DFT results

crystal & system & theory & remark & result \\
\hline
copper–bromine neutral-atom pair in isolation & most stable electronic state found within the spin-unrestricted approach & scalar-relativistic r2SCAN & - & number of spin-up minus spin-down electrons with the atoms 1.2 Å apart 0.00; number of spin-up minus spin-down electrons with the atoms 1.3 Å apart 0.00; number of spin-up minus spin-down electrons with the atoms 1.4 Å apart 0.00; number of spin-up minus spin-down electrons with the atoms 1.5 Å apart 0.00; number of spin-up minus spin-down electrons with the atoms 1.6 Å apart 0.00; number of spin-up minus spin-down electrons with the atoms 1.8 Å apart 0.00 \\
silicon–manganese neutral-atom pair in isolation & most stable electronic state found within the spin-unrestricted approach & scalar-relativistic Hartree-Fock & unlike r2SCAN's & number of spin-up minus spin-down electrons with the atoms 1.3 Å apart 5; number of spin-up minus spin-down electrons with the atoms 1.4 Å apart 5; number of spin-up minus spin-down electrons with the atoms 1.5 Å apart 5 \\
phosphorus–gallium neutral-atom pair in isolation & most stable electronic state found within the spin-unrestricted approach & scalar-relativistic LDA & unlike r2SCAN's & number of spin-up minus spin-down electrons with the atoms 1.8 Å apart 0.00 \\
phosphorus–molybdenum neutral-atom pair in isolation & most stable electronic state found within the spin-unrestricted approach & scalar-relativistic Hartree-Fock & unlike r2SCAN's & number of spin-up minus spin-down electrons with the atoms 1.1 Å apart 3; number of spin-up minus spin-down electrons with the atoms 1.2 Å apart 5 \\
silicon–nickel neutral-atom pair in isolation & most stable electronic state found within the spin-unrestricted approach & scalar-relativistic r2SCAN & - & number of spin-up minus spin-down electrons with the atoms 0.5 Å apart 2; number of spin-up minus spin-down electrons with the atoms 0.6 Å apart 2; number of spin-up minus spin-down electrons with the atoms 0.7 Å apart 2; number of spin-up minus spin-down electrons with the atoms 0.8 Å apart 2; number of spin-up minus spin-down electrons with the atoms 0.9 Å apart 2; number of spin-up minus spin-down electrons with the atoms 1 Å apart 2 \\
silver–cadmium neutral-atom pair in isolation & most stable electronic state found within the spin-unrestricted approach & scalar-relativistic r2SCAN & - & number of spin-up minus spin-down electrons with the atoms 2.4 Å apart 1; number of spin-up minus spin-down electrons with the atoms 2.6 Å apart 1 \\
chromium–selenium neutral-atom pair in isolation & most stable electronic state found within the spin-unrestricted approach & scalar-relativistic MP2 & unlike r2SCAN's & number of spin-up minus spin-down electrons with the atoms 0.7 Å apart 0.00; number of spin-up minus spin-down electrons with the atoms 1 Å apart 0.00; number of spin-up minus spin-down electrons with the atoms 1.5 Å apart 2; number of spin-up minus spin-down electrons with the atoms 1.6 Å apart 2 \\
gallium–tantalum neutral-atom pair in isolation & most stable electronic state found within the spin-unrestricted approach & scalar-relativistic MP2 & less sure, as one determinant describes the pair poorly; unlike r2SCAN's & number of spin-up minus spin-down electrons with the atoms 1.8 Å apart 0.00 \\
niobium–indium neutral-atom pair in isolation & most stable electronic state found within the spin-unrestricted approach & scalar-relativistic Hartree-Fock & unlike r2SCAN's & number of spin-up minus spin-down electrons with the atoms 1.1 Å apart 4; number of spin-up minus spin-down electrons with the atoms 1.2 Å apart 4; number of spin-up minus spin-down electrons with the atoms 1.3 Å apart 4; number of spin-up minus spin-down electrons with the atoms 1.4 Å apart 4; number of spin-up minus spin-down electrons with the atoms 1.5 Å apart 4; number of spin-up minus spin-down electrons with the atoms 1.8 Å apart 6 \\
an isolated pair of neutral W and Bi atoms & lowest electronic state found, spin-unrestricted & scalar-relativistic r2SCAN & - & number of spin-up minus spin-down electrons with the atoms 1.8 Å apart 3; number of spin-up minus spin-down electrons with the atoms 2 Å apart 3 \\
oxygen–mercury neutral-atom pair in isolation & most stable electronic state found within the spin-unrestricted approach & scalar-relativistic r2SCAN & - & number of spin-up minus spin-down electrons with the atoms 1.8 Å apart 0.00; number of spin-up minus spin-down electrons with the atoms 2 Å apart 2 \\
rubidium–tin neutral-atom pair in isolation & most stable electronic state found within the spin-unrestricted approach & scalar-relativistic ωB97M-V & unlike r2SCAN's & number of spin-up minus spin-down electrons with the atoms 0.4 Å apart 1; number of spin-up minus spin-down electrons with the atoms 0.6 Å apart 3; number of spin-up minus spin-down electrons with the atoms 0.7 Å apart 1 \\
beryllium–thallium neutral-atom pair in isolation & most stable electronic state found within the spin-unrestricted approach & scalar-relativistic CCSD(T) & unlike r2SCAN's & number of spin-up minus spin-down electrons with the atoms 1.8 Å apart 1 \\
magnesium–nickel neutral-atom pair in isolation & most stable electronic state found within the spin-unrestricted approach & scalar-relativistic Hartree-Fock & unlike r2SCAN's & number of spin-up minus spin-down electrons with the atoms 1 Å apart 2; number of spin-up minus spin-down electrons with the atoms 1.1 Å apart 2; number of spin-up minus spin-down electrons with the atoms 1.2 Å apart 2; number of spin-up minus spin-down electrons with the atoms 1.3 Å apart 2; number of spin-up minus spin-down electrons with the atoms 1.4 Å apart 2; number of spin-up minus spin-down electrons with the atoms 1.5 Å apart 2 \\
an isolated pair of neutral Al and Kr atoms & lowest electronic state found, spin-unrestricted & scalar-relativistic r2SCAN & - & number of spin-up minus spin-down electrons with the atoms 0.2 Å apart 1; number of spin-up minus spin-down electrons with the atoms 0.25 Å apart 1; number of spin-up minus spin-down electrons with the atoms 0.3 Å apart 5; number of spin-up minus spin-down electrons with the atoms 0.35 Å apart 3; number of spin-up minus spin-down electrons with the atoms 0.4 Å apart 3; number of spin-up minus spin-down electrons with the atoms 0.45 Å apart 3 \\
an isolated pair of neutral Al and Bi atoms & lowest electronic state found, spin-unrestricted & scalar-relativistic Hartree-Fock & unlike r2SCAN's & number of spin-up minus spin-down electrons with the atoms 0.25 Å apart 0.00; number of spin-up minus spin-down electrons with the atoms 0.3 Å apart 0.00; number of spin-up minus spin-down electrons with the atoms 0.35 Å apart 0.00; number of spin-up minus spin-down electrons with the atoms 0.6 Å apart 2; number of spin-up minus spin-down electrons with the atoms 2 Å apart 2 \\
an isolated pair of neutral Hf and Os atoms & lowest electronic state found, spin-unrestricted & scalar-relativistic r2SCAN & spin-contaminated, so the true ground state's may differ & number of spin-up minus spin-down electrons with the atoms 1.5 Å apart 0.00 \\
an isolated pair of neutral Cl and Cu atoms & lowest electronic state found, spin-unrestricted & scalar-relativistic r2SCAN & - & number of spin-up minus spin-down electrons with the atoms 0.5 Å apart 0.00; number of spin-up minus spin-down electrons with the atoms 0.6 Å apart 0.00; number of spin-up minus spin-down electrons with the atoms 0.7 Å apart 0.00; number of spin-up minus spin-down electrons with the atoms 0.8 Å apart 0.00; number of spin-up minus spin-down electrons with the atoms 0.9 Å apart 0.00; number of spin-up minus spin-down electrons with the atoms 1 Å apart 0.00 \\
an isolated pair of neutral Rb and Ru atoms & lowest electronic state found, spin-unrestricted & scalar-relativistic LDA & unlike r2SCAN's & number of spin-up minus spin-down electrons with the atoms 0.35 Å apart 3; number of spin-up minus spin-down electrons with the atoms 2.2 Å apart 1 \\
krypton–hafnium neutral-atom pair in isolation & most stable electronic state found within the spin-unrestricted approach & scalar-relativistic r2SCAN & - & number of spin-up minus spin-down electrons with the atoms 0.35 Å apart 0.00; number of spin-up minus spin-down electrons with the atoms 0.4 Å apart 0.00; number of spin-up minus spin-down electrons with the atoms 0.45 Å apart 2; number of spin-up minus spin-down electrons with the atoms 0.5 Å apart 0.00; number of spin-up minus spin-down electrons with the atoms 0.6 Å apart 0.00; number of spin-up minus spin-down electrons with the atoms 0.7 Å apart 0.00 \\
beryllium–germanium neutral-atom pair in isolation & most stable electronic state found within the spin-unrestricted approach & scalar-relativistic r2SCAN & - & number of spin-up minus spin-down electrons with the atoms 0.1 Å apart 0.00; number of spin-up minus spin-down electrons with the atoms 0.125 Å apart 0.00; number of spin-up minus spin-down electrons with the atoms 0.15 Å apart 0.00; number of spin-up minus spin-down electrons with the atoms 0.2 Å apart 0.00; number of spin-up minus spin-down electrons with the atoms 0.25 Å apart 0.00; number of spin-up minus spin-down electrons with the atoms 0.3 Å apart 0.00 \\
germanium–rhenium neutral-atom pair in isolation & most stable electronic state found within the spin-unrestricted approach & scalar-relativistic r2SCAN & spin-contaminated, so the true ground state's may differ & number of spin-up minus spin-down electrons with the atoms 2.2 Å apart 3 \\
calcium–mercury neutral-atom pair in isolation & most stable electronic state found within the spin-unrestricted approach & scalar-relativistic ωB97M-V & unlike r2SCAN's & number of spin-up minus spin-down electrons with the atoms 2.2 Å apart 0.00; number of spin-up minus spin-down electrons with the atoms 2.4 Å apart 0.00 \\
an isolated pair of neutral F and Mo atoms & lowest electronic state found, spin-unrestricted & scalar-relativistic LDA & unlike r2SCAN's & number of spin-up minus spin-down electrons with the atoms 1.4 Å apart 3 \\